First-principles data

In vacancy near the heterointerface of In0.5Ga0.5As grown pseudomorphically on InP(001), 2.2 Å deep in In0.5Ga0.5As, measured from interface 1, 4-fold coordinated by As / HSE06 hybrid DFT (remark: one site in one model; one charge is only metastable; a nearby site is lower; a lower state of another sort isn't counted; the defect moves or rebonds away from this site; this method missed its lab check) / defect transition level (+1/-3) above EV of In0.5Ga0.5As: 0.56 eV / (+1/-3) charge transition level below the CBM of In0.5Ga0.5As: -0.04 eV / defect transition level (+1/-3) above EV of InP: 1.02 eV / (+1/-3) charge transition level below the CBM of InP: 0.30 eV
near-interface arsenic vacancy at the Al2O3/In0.5Ga0.5As(001) interface with cation termination, 7.9 Å into the In0.5Ga0.5As from interface 1, its upper cation-terminated (001) face against Al2O3 / HISS (remark: one site in one model; one charge is only metastable; the same calculation in HSE06 missed its lab check) / defect transition level (+1/0) above EV of In0.5Ga0.5As: 0.97 eV / defect transition level (+1/-1) above EV of In0.5Ga0.5As: 0.95 eV / defect transition level (0/-1) above EV of In0.5Ga0.5As: 0.94 eV / defect transition level (-1/-2) above EV of In0.5Ga0.5As: 1.39 eV